Computed values

Q: What does HISS give for an O dangling bond (backed by one Si) with added F near the interface of SiO2 on the polar faces of 4H-SiC (3.3 Å into the amorphous SiO2 from interface 1, the Si face, (0001), of 4H-SiC against SiO2) (remark: one site in one model; the site was built around H, so may be tight; a lower structure may be missing; the passivant doesn't stay bonded at the defect; the defect moves or rebonds away from this site; a nearby site is lower; a lower state of another sort isn't counted; its depth differs with its charge; not checked against measurements)?
A: The dissociation energy for release of a free F atom, defect charge q = 0 in both initial and final states is 4.87 eV.